| crystal | case | method | remark | initial-state O 1s binding-energy shift (relative to its element's mean in the defect-free film) [eV] | initial-state O 1s binding-energy shift (relative to the same atom without the defect) [eV] |
|---|---|---|---|---|---|
| low-density a-InGaZnO₄ (ρ = 4.75 g/cm³) | O atom (bonded to 2 In and 1 Ga; 3.97 Å from the defect) at interstitial H (charge -1; as a hydroxyl; nearest metals Zn at 2.5 Å, In at 2.9 Å, Ga at 3.3 Å, Ga at 3.4 Å and Zn at 3.6 Å) | r²SCAN | not checked against measurements; a learned potential made the glass; it may ionize in a larger cell; metals trap two of the electrons, and in HSE06 such forms are almost never as stable as charge +1; without the cell's charged background, about 0.2 eV higher per unit of positive charge; with the core hole its sign may differ | -0.23 | -0.04 |